First-principles data

NiBe₂ in Fd3̄m, #227 was studied in r²SCAN, where its G-modulus equals 120 GPa and its Young's modulus equals 291 GPa. Within r²SCAN, Ba₂HgSi in Fm3̄m, #225 is found to have a G-modulus of 21 GPa and a Young's modulus of 51 GPa. SnO in Pmn2₁, #31 was studied in r²SCAN+rVV10, where its G-modulus equals 15 GPa and its Young's modulus equals 37 GPa. Within r²SCAN, PtI2 in Cmce is found to have a G-modulus of 4 GPa and a Young's modulus of 11 GPa. Within r²SCAN, La₁₀Se₉S₁₀ in P4̄, #81 is found to have a G-modulus of 41 GPa and a Young's modulus of 103 GPa. Y₄Sb₃Te₅ in Pmm2, #25 was studied in r²SCAN+rVV10, where its G-modulus equals 37 GPa and its Young's modulus equals 94 GPa. HfZr in P-6m2 was studied in r²SCAN, where its G-modulus equals 53 GPa and its Young's modulus equals 135 GPa. Within r²SCAN, SmNiGe₃ in Cmmm, #65 is found to have a G-modulus of 72 GPa and a Young's modulus of 176 GPa. Within r²SCAN, CoRuGa₂ in Fm3̄m, #225 is found to have a G-modulus of 96 GPa and a Young's modulus of 247 GPa. Within r²SCAN, Tl₂Ti₂O₇ in P2₁, #4 is found to have a G-modulus of 50 GPa and a Young's modulus of 135 GPa. La₄Ga₆O₁₅ in Ima2, #46 was studied in r²SCAN, where its G-modulus equals 51 GPa and its Young's modulus equals 135 GPa. Within r²SCAN, Ra₄SnBi in I4mm, #107 is found to have a G-modulus of 13 GPa and a Young's modulus of 32 GPa. CuAl2-type Mo₂B was studied in r²SCAN, where its G-modulus equals 159 GPa and its Young's modulus equals 406 GPa. Bi₂Mo₃Te₃ in P2₁/m, #11 was studied in r²SCAN+rVV10, where its G-modulus equals 14 GPa and its Young's modulus equals 37 GPa. Within GGA-PBEsol, Ti4Ag9C3 in P2/m is found to have a G-modulus of 58 GPa and a Young's modulus of 151 GPa. Within r²SCAN, B₃O₂F₅ in P2₁/c, #14 is found to have a G-modulus of 16 GPa and a Young's modulus of 38 GPa. ordered W₀.₅Mo₀.₅C in P6̄m2, #187 was studied in r²SCAN, where its G-modulus equals 275 GPa and its Young's modulus equals 665 GPa. Within r²SCAN, PtPHSe in Pc, #7 is found to have a G-modulus of 23 GPa and a Young's modulus of 57 GPa. Within r²SCAN, BaTh2GeNb2O12 in C2/c is found to have a G-modulus of 51 GPa and a Young's modulus of 136 GPa. Ti₂V₂W₃Zn in P4/mmm, #123 was studied in LDA, where its G-modulus equals 58 GPa and its Young's modulus equals 158 GPa. Within r²SCAN+U, B-V₂O₅ in C2/c, #15 is found to have a G-modulus of 65.4 GPa and a Young's modulus of 169 GPa. brannerite-type MgV₂O₆ in C2/m, #12 was studied in r²SCAN+U, where its G-modulus equals 40 GPa and its Young's modulus equals 98 GPa. CsHgGaTe₃ in C2/c, #15 was studied in r²SCAN, where its G-modulus equals 9 GPa and its Young's modulus equals 24 GPa. Within r²SCAN+rVV10, HgBeTe₂ in I4̄2d, #122 is found to have a G-modulus of 25 GPa and a Young's modulus of 64 GPa. VS₃ in P2₁/m, #11 was studied in r²SCAN+rVV10, where its G-modulus equals 25 GPa and its Young's modulus equals 64 GPa. MnCoGa₂ in Pnma, #62 was studied in r²SCAN, where its G-modulus equals 45 GPa and its Young's modulus equals 120 GPa. RbKPdP₂ in Cmcm, #63 was studied in r²SCAN+rVV10, where its G-modulus equals 15 GPa and its Young's modulus equals 39 GPa. Y3ZrO in Pm-3m was studied in r²SCAN, where its G-modulus equals 40 GPa and its Young's modulus equals 102 GPa. Within r²SCAN, Sc₃AgO in Pm3̄m, #221 is found to have a G-modulus of 71 GPa and a Young's modulus of 175 GPa. Within r²SCAN+rVV10, IrZn₂ in I4/mmm, #139 is found to have a G-modulus of 73 GPa and a Young's modulus of 193 GPa. HfTa₁₃C₇ in P3, #143 was studied in r²SCAN, where its G-modulus equals 156 GPa and its Young's modulus equals 392 GPa. Within r²SCAN, Sc₃TiB₈ in Cmmm, #65 is found to have a G-modulus of 177 GPa and a Young's modulus of 408 GPa.